Computed values

According to r2SCAN meta-GGA, a F interstitial (F_i) in c-BN (charge +1) has a dNN(F–N) of 1.37 Å, a F–N stretching force constant for the nearest N atom of 25.7 eV/Å², a dNN(F–B) of 1.38 Å, a F–B stretching force constant for the nearest B atom of 21.0 eV/Å², a d(F–N) for the 2nd closest N atom of 1.91 Å and a k_stretch(F–N) for the 2nd closest N atom to F of 17.1 eV/Å².